First-principles data

Al<sub>2</sub>Ga<sub>4</sub>As<sub>5</sub>Sb in P3m1, As<sub>Ga</sub>[0] defect (site 4 of 4), relative to the pure elements, supercell of 36 atoms by PET-OMat-S (machine-learned potential) → formation enthalpy 1.8 eV
AlInN<sub>2</sub> in I-42d, O<sub>i</sub>[0] defect, relative to the pure elements, supercell of 32 atoms by PBEsol+D3(BJ) (remark: doubtful: it includes the strain energy of another functional's geometry) → formation enthalpy 1.0 eV